Calculated properties

When the potassium magnesium nickel fluoride K₃Mg₂NiF₉ (space group P3̄m1) is calculated with r²SCAN+U, the spacing between the uppermost valence band and the next one of like spin is 0.00 eV.